Task: estimate the r2SCAN result for LaPtAlSi₂ (I4mm, No. 107).
Answer: bulk modulus K 115 GPa

Task: estimate the r2SCAN result for YbNi₄P₂ (P4₂/mnm, No. 136).
Answer: bulk modulus K 175 GPa